formula	case	theory	remark	binding energy (positive if bound) relative to interstitial H 7.3 Å into the bixbyite In2O3 (Fermi level at the VBM of bixbyite In2O3) [eV]
near-interface N_O after H addition in a stack of amorphous Al2O3 on (001)-oriented bixbyite In2O3	located in bixbyite-type In2O3 at a distance of 2.5 Å from interface 1	r2SCAN	one site in one model; the passivant doesn't stay bonded at the defect; not checked against measurements	-0.80